Computed values

Q: What does transition-state theory on HSE06-D3(BJ)//r²SCAN+rVV10 give for the reaction RuO4 → RuO4* (in which the surface's Si-N bond parts) at a full inhibitor layer of methanesulfonic acid (bound by MeSO3H + NH2* → CH3SO3* + NH3; 3.4 per nm²), less one molecule per cell, on amorphous Si3N4 with 4.3 NH2 and 4.3 NH per nm² (1.16 nm² cell, gas at 10 Pa) (remark: not checked against measurements; a structure isn't fully relaxed; from a constrained structure, not a true saddle; its edge-sharing tetrahedra may be unusually reactive; one patch of a glass that a learned potential made; the slab has a lower form; with estimated vibrations)?
A: The log10 of the rate constant from the adsorbed state in s⁻¹ at 250 °C is -21.7.

Task: estimate the transition-state theory on rev-vdW-DF2//r²SCAN+rVV10 result for the reaction O-H* + HfCp2Me2 → O-Hf(C5H5)2Me* + CH4 (HfCp2Me2 = bis(cyclopentadienyl)dimethylhafnium) at a full inhibitor layer of acetylacetone (enol) (bound by Hacac + OH* → C5H7O2* + H2O; 3.3 per nm²) on OH-terminated amorphous HfO2 (6.7 OH nm⁻²) (1.19 nm² cell, gas at 10 Pa) (remark: not checked against measurements; a surface atom is drawn up, over an unknown barrier; an unconfirmed saddle; one patch of a glass that a learned potential made; with estimated vibrations).
Answer: log10 of the rate constant from the adsorbed state in s⁻¹ at 250 °C -9.4

Task: estimate the transition-state theory on HSE06-D3(BJ)//r²SCAN+rVV10 result for the reaction O-[C6H15Si]* + MoO2Cl2 → O-MoOCl2(O[C6H15Si])* at a full inhibitor layer of butyl(dimethylamino)dimethylsilane (bound by SiMe2(nBu)(NMe2) + H* → SiC6H15* + C2H7N; 2.1 per nm²) on amorphous SiO2 with 4.1 OH per nm² (1.45 nm² cell, gas at 10 Pa) (remark: not checked against measurements; one patch of a glass that a learned potential made; the slab has a lower form; with estimated vibrations).
Answer: log10 of the rate constant from the adsorbed state in s⁻¹ at 400 °C -2.6

Q: What does transition-state theory on rev-vdW-DF2//r²SCAN+rVV10 give for the reaction Ta(NtBu)(NMe2)3 → Ta(NtBu)(NMe2)2* + NMe2* (Ta(NtBu)(NMe2)3 = (tert-butylimido)tris(dimethylamido)tantalum) at a full inhibitor layer of aniline (bound by aniline → C6H6N* + ½ H2; 1.9 per nm²) on bare (0001) face of ruthenium (1.57 nm² cell, gas at 10 Pa) (remark: not checked against measurements; from a constrained structure, not a true saddle; with estimated vibrations)?
A: The log10 of the rate constant from the adsorbed state in s⁻¹ at 250 °C is -3.5.

Task: estimate the transition-state theory on optB88-vdW//r²SCAN+rVV10 result for the reaction [C2H6N]* + Hf(OiPr)4 → OiPr* + [C2H6N]Hf(OiPr)3 (Hf(OiPr)4 = tetraisopropoxohafnium) at a full inhibitor layer of bis(dimethylamino)dimethylsilane (bound by SiMe2(NMe2)2 → SiC4H12N* + C2H6N*; 1.3 per nm²) on bare (110) face of tungsten (1.48 nm² cell, gas at 10 Pa) (remark: not checked against measurements; from a constrained structure, not a true saddle; with estimated vibrations).
Answer: log10 of the rate constant from the adsorbed state in s⁻¹ at 250 °C -9.6

Task: estimate the transition-state theory on optB88-vdW//r²SCAN+rVV10 result for the reaction InCp → C5H4In* + H* (by C-H scission, on the surface's metal atoms; InCp = (cyclopentadienyl)indium) on clean (100)-oriented TiN surface (1.16 nm² cell, gas at 10 Pa) (remark: r2SCAN+rVV10 missed its lab check on sticking probabilities; its electronic state is in doubt; with estimated vibrations).
Answer: log10 of the rate constant from the adsorbed state in s⁻¹ at 250 °C -2.8

Task: estimate the transition-state theory on optB88-vdW//r²SCAN+rVV10 result for the reaction [C5H7O2]* + Ru(tmm)(CO)3 → [C5H7O2]Ru(tmm)(CO)2* + CO (Ru(tmm)(CO)3 = tricarbonyl(trimethylenemethane)ruthenium) at a full inhibitor layer of acetylacetone (enol) (bound by Hacac + OH* → C5H7O2* + H2O; 3.0 per nm²) on hydroxylated monoclinic ZrO2(-111), with 4.5 bridging OH per nm² (1.33 nm² cell, gas at 10 Pa) (remark: not checked against measurements; from a constrained structure, not a true saddle; with estimated vibrations).
Answer: log10 of the rate constant from the adsorbed state in s⁻¹ at 250 °C -34.6

Q: What does transition-state theory on optB88-vdW//r²SCAN+rVV10 give for the reaction C4H12NSi* + H2 → C4H13NSi + H* at a full inhibitor layer of bis(dimethylamino)dimethylsilane (bound by SiMe2(NMe2)2 + H* → SiC4H12N* + C2H7N; 1.8 per nm²) on OH-terminated amorphous Al2O3 (7.2 OH nm⁻²) (1.11 nm² cell, gas at 10 Pa) (remark: r2SCAN+rVV10 missed its lab check on layers' densities and losses; one patch of a glass that a learned potential made; the slab has a lower form; with estimated vibrations)?
A: The log10 of the rate constant from the adsorbed state in s⁻¹ at 250 °C is -11.8.